HSE06 predicts that an Y-for-Mg substitution (YMg) in chalcopyrite magnesium silicon diphosphide (space group I-42d) (substituted fraction x = 1/10) (remark: doubtful) has a total magnetization of the cell of 0.000 Bohr magnetons and a max. atomic spin moment ms of 0.000 Bohr magnetons.

r²SCAN+rVV10 gives a (1 1 0)-oriented Fe2Al surface (space group I41/amd) (3.8 Å thick film) a theoretical bandgap of 0.00 eV.

PBEsol predicts that a (1 1 0)-oriented WIr2Al surface (space group P4/mmm) (10.0 Å thick film) has a near-Fermi-level density of states (DOS, window half-width ≈ 0.2 eV) of 0.660 states/eV per atom.

rigid-ion Morse (force field) gives Mg2Sn2GeO8 (space group C2) a vt (polycrystal) of 2.621 km s⁻¹ and a Debye temperature from elastic constants of 386.1 K.

optPBE-vdW gives a (0 1 0)-oriented Pb5CdSe6 surface (space group C2/m) (12.8 Å thick film) an E_vac − E_CBM of 3.77 eV.

r²SCAN+SOC predicts that a (0 1 0)-oriented ordered MgPbSe1.5Te0.5 surface (space group P1) (4.2 Å thick film) (remark: doubtful: it includes the strain energy of another functional's geometry) has a surface formation energy of 0.22 J/m2.

HSE06 gives the (10-10) surface of AuBi2Sb (space group R-3m) (3.7 Å film) (remark: doubtful: it includes the strain energy of another functional's geometry) a surface formation energy of 0.32 J/m2.

SevenNet-l3i5 (machine-learned potential) gives Fe11RuSi2 (space group R3m) (well-separated dopants) a pair interaction energy (negative = attractive) of -0.939 eV.

MACE-MPA-0 (machine-learned potential) gives IrCo5Ni (space group I4mm) a volume per atom of 11.6 Å3/atom.

r2SCAN predicts that orthorhombic strontium zirconium trioxide (space group Pnma) has a theoretical max. energy gap near EF of 4.287 eV and a theoretical energy gap between occupied and unoccupied states of 4.287 eV.

HSE06 predicts that Fr6H2BrF3 (space group Cm) has a theoretical bandgap of 3.50 eV.

SOGGA gives tantalum digermanide (space group P3212) a near-Fermi-level density of states (DOS, window half-width ≈ 0.4 eV) of 0.320 states/eV per atom.

r2SCAN gives a neutral Cs vacancy (VCs) (6-fold site) in glaserite-type Cs1.5Na0.5MoO4 (periodic cell with 28 atoms) an average outward relaxation of the first-neighbor shell around the defect of 0.141 Å and a greatest distance moved by any host atom of 0.170 Å.

PET-OMAD-S (machine-learned potential) predicts that CaLa4Au5 (space group P4/mmm) has a bulk modulus B0 of 65 GPa.

SevenNet-0 (machine-learned potential) predicts that the neutral Nb self-interstitial (Nb_i) in Ba2TiNbO6 (space group P4/mmm) (30-atom supercell, referenced to the pure elements) has a formation energy E_f of 6.49 eV.

HSE06 predicts that a neutral Bi vacancy (site 1 of 2) in RbKSn2Bi2 (space group P3m1) (24-atom cell) has a theoretical energy gap between occupied and unoccupied states of 0.000 eV and a max. atomic spin moment ms of 0.079 Bohr magnetons.